Simulation summary

formula; space group; system; expt.; theory; remark; result
BaAgZn6; P4/mmm; -; -; DFT (PBEsol); -; volume 20 Å^3/atom
Fe3CoPtNi7; Pmmm; -; -; AM05; -; net magnetic moment μ 1.3 μ_B/atom
Ba2Mg2AsSbF2; P4mm; -; -; optB88-vdW; -; conduction-band effective mass 0.35 m_e
CdHgSSe; Ima2; +2% biaxial strain in the (001) plane; -; B3LYP; -; calculated minimum direct energy gap 1.059 eV
TaPCl; Cm; -; -; rev-vdW-DF2; -; heat of formation -0.7 eV atom⁻¹
Ti4CoNi3Si4; Pm; -; -; r2SCAN meta-GGA; -; heat of formation -0.8 eV atom⁻¹
PbNbO3; Pm-3m; -; -; HSE06 hybrid DFT; -; calculated band-gap energy 0.0 eV
MgCu2SnTe4; Amm2; -; -; SevenNet-l3i5 (machine-learned potential); -; frequency of the lowest Γ-point optical mode (negative values denote imaginary frequencies) 28.57 1/cm
MnFe3B4; C2/c; -; -; r2SCAN meta-GGA; -; net magnetic moment μ 1.0 μ_B/atom
Li3AgF6; R3; -; -; HSE06 hybrid DFT; doubtful: a missing or small moment may come from starting with too little spin, or none; calculated band-gap energy 0.0 eV
Ba5SrLa2In8; I4/mmm; +1% (100) biaxial strain; -; DFT (PBEsol); -; "mean density of states in a window of roughly ±0.4 eV centred on EF 0.738 states/eV per atom; E(ε) − E(0) 1.627 meV atom⁻¹; ⟨σ∥⟩ (tension positive) 0.745 GPa"
beta-plumbic oxide; -; +3% (001) biaxial strain; unstrained PbO2 (β, P42/mnm): optical gap = 1.7 eV; DFT (PBEsol); -; calculated band-gap energy 0.0 eV